Simulation summary

r2SCAN+SOC run on Ba4P2O (Cmce) (remark: The undoped crystal's own electrons and holes change the coefficient by 10 μV/K or more up to 10¹⁸ per cm³ at 900 K, and the second set's often at heavier doping and lower temperature too. Those values hang on the gap, and on giving electrons and holes the same relaxation time. r2SCAN usually makes a gap too narrow. HSE06 gives these bands a gap of 1.58 eV) finished: S_undoped(600 K) with DOS scattering = -1015 uV/K
r2SCAN with HSE06 band edges run on SnZnAsP (#24), Gd on the Zn site (GdZn), under the most favorable growth conditions for the defect finished: ΔHf (EF = E_VBM + Eg/2) = 2.09 eV
r2SCAN+rVV10 with HSE06 band edges run on InTm2Na3Se6 (#12), Mn on the In site (MnIn) (remark: 4f levels left out) finished: acceptor level (0/−) above Ev = 0.89 eV, acceptor level (0/−) below Ec = 1.31 eV
DFT (r2SCAN) run on AuLaGe3 (#63), 197Au Mössbauer resonance finished: gold quadrupole splitting Δ = -0.75 mm/s, Au-site Vzz = -7.08 ×10²¹ V/m², η of the EFG at Au = 0.03